{"compound": "zinc-blende Ge₀.₅Si₀.₅", "system": "Sn-on-Si substitution (Sn_Si)", "method": "HSE06", "only thermodynamically stable charge state [e]": 0.00}